Computed values

* pyrite PdN2 (space group Pa-3): LDA (remark: doubtful: the gap is so narrow that the bands may be crossed or inverted) calculated smallest valence-to-conduction band gap at the same k-point 0.184 eV
* trigonal Cs$_{3}$RbNa$_{2}$As$_{2}$ (space group P3m1, No. 156): r²SCAN enthalpy of formation -0.47 eV per atom
* TiCu2Al4 (space group R3m): PET-OMAD-S (machine-learned potential) enthalpy of formation -0.09 eV per atom
* AcSCl (space group F-43m), (110) surface, 22.1 Å film: r2SCAN+rVV10 IP 5.18 eV
* tetragonal Y$_{2}$Au$_{2}$Bi(100) surface (space group P4/mbm, No. 127), film 7.9 angstroms in thickness: rev-vdW-DF2 (remark: doubtful: it includes the strain energy of another functional's geometry) surface energy σ 1.17 J/m²
* monoclinic La$_{2}$HfO$_{5}$ (space group C2/c, No. 15), neutral vacant oxygen site (site 3 of 3), 48-atom simulation cell, with respect to the elemental phases: vdW-DF-cx (remark: doubtful: it includes the strain energy of another functional's geometry) formation energy E$_{f}$ 6.78 eV
* Fe2CuAl3, (110) film, about 8 Å thick, with Au for the outermost Cu: HSE06 (remark: doubtful) E$_{vac}$ − E$_{F}$ 4.72 eV
* HfTiN (space group C2/m), (001) surface, 4.8 Å film: PBEsol (remark: doubtful: the average over energy may be far from the value at the Fermi level itself, and can even change the other way) DOS within ~0.2 eV of E$_{F}$ 0.939 states/eV per atom